{"formula": "hydroxylated monoclinic ZrO2(-111), with 4.5 bridging OH per nm²", "case": "surface Zr atom (bonded to 6 O, and to N of the adsorbate; 1.2 Å below the adsorbate-free surface's top heavy atom) beside intact adsorbed SiMe3(NHSiMe3), coverage 0.75 per nm²", "xc": "HSE06 ΔSCF on r²SCAN+rVV10 geometries", "remark": "its lab check passed, but had no case like this; a bond of the surface opens; less sure for a transition metal in a compound", "Zr 3d5/2 core-level shift with respect to the substrate line [eV]": 0.27}
{"formula": "bare alpha-Al2O3 (0001)", "case": "Zr atom (bonded to 4 Cl, and to 3 O of the surface) of intact adsorbed ZrCl4, coverage 0.73 per nm²", "xc": "r²SCAN ΔSCF on r²SCAN+rVV10 geometries", "remark": "not checked against measurements; less sure, as electrons probably drifted into a level that the hole pulls down; less sure for a transition metal in a compound", "ΔE_B(Zr 3d5/2) relative to Zr bound to 4 Cl in ZrCl4(g) [eV]": -1.36, "Zr 3d5/2 BE shift due to final-state effects, referenced to Zr with 4 bonded Cl neighbors in ZrCl4 vapor [eV]": -1.16}
{"formula": "α-cristobalite SiO2(101) with 4.9 Q³ silanols/nm²", "case": "Zr atom (in C16H42N4Zr; bonded to 4 N, and to O of the surface) of reacted Zr(NEt2)4 (turned into C16H42N4Zr (with H2 from the slab, on O)), coverage 0.61 per nm²", "xc": "PBEsol ΔSCF on r²SCAN+rVV10 geometries", "remark": "not checked against measurements; other products may be lower; less sure for a transition metal in a compound", "core-level Zr 3d5/2 binding-energy shift (relative to Zr bonded to 4 N in gaseous Zr(NEt2)4) [eV]": 1.75}